Simulation summary

| Crystal | Symmetry | Case | Theory | Theoretical smallest direct gap [eV] |
|---|---|---|---|---|
| Li₂SiS₃ | Cmc2₁ | P = 4 GPa | GGA-PBEsol | 3.157 |